Simulation summary

Al(dmap)Cl2 adsorbed on Al-terminated NiAl(100) (dmap: 1-dimethylamino-2-propoxide) was studied in rev-vdW-DF2, where its Al-N bond length of the adsorbed species equals 2.06 Å, its maximum C–N bond distance in the adsorbate equals 1.49 Å and its maximum Al–Cl bond distance in the adsorbate equals 2.46 Å.